Computed values

Formula	Space group	Case	Theory	Density of states N(E) averaged over approximately EF ± 0.2 eV [states/eV per atom]	Average vF [10⁵ m/s]	Strain energy [meV/atom]	⟨σ∥⟩ (tension positive) [GPa]
MgHfPtZn	F-43m	-0.75% biaxial strain in the (001) plane	optB86b-vdW	0.458	4.323	0.558	-0.713